DFT results

[WC] Pt2NiSi4 (R-3m, #166): calculated band gap = 0.00 eV
[HISS] CdAs2 (Pna21), (100) surface, 10.3 Å film: calculated band gap = 1.87 eV [experimental value: bulk CdAs2 (tetragonal, I4122): band gap = 1.0 eV]
[hybrid DFT (HSE06)] Ti5WGe2Si2(100) surface (Cmmm, #65), 7.1 Å film: calculated band gap = 0.00 eV
[mTASK] wurtzite cadmium(II) oxide: calculated band gap = 1.10 eV [experimental value: CdO (Fm-3m): optical gap = 2.5 eV (direct)]
[hybrid DFT (HSE06)] YPd2Ga(100) surface (Pnma, #62), 10.9 Å film: calculated band gap = 0.00 eV
[r²SCAN+D3(BJ)] InGaSSe2 (R3m, #160), isolated sheet, 2 layers: calculated band gap = 0.00 eV
[hybrid DFT (HSE06)] Co3AgCu2(11-20) surface (P3m1, #156), 6.4 Å film: calculated band gap = 0.00 eV
[AM05] In5GeSeS3 (Cm, #8): calculated band gap = 0.00 eV
[DFT (LDA)] YMn2PN(100) surface (Cmcm, #63), 7.1 Å film: calculated band gap = 0.00 eV
[DFT (LDA)] Hf4TaSb4 (I4/m, #87): calculated band gap = 0.00 eV
[hybrid DFT (HSE06)] InGa4BAs6 (Pm, #6): calculated band gap = 0.81 eV
[revPBE0] Ba2SrMgSi2 (Pmc21, #26): calculated band gap = 1.18 eV
[hybrid DFT (HSE06)] CaCu2GeS4 (I-42m, #121): calculated band gap = 2.53 eV
[DFT (r2SCAN)] Ga5N3Se3 (Pmm2, #25): calculated band gap = 0.00 eV
[hybrid DFT (HSE06)] CrIr2 (P-62m, #189): calculated band gap = 0.00 eV
[hybrid DFT (HSE06)] MgGaNO (Pca21), (100) surface, 8.4 Å film: calculated band gap = 2.85 eV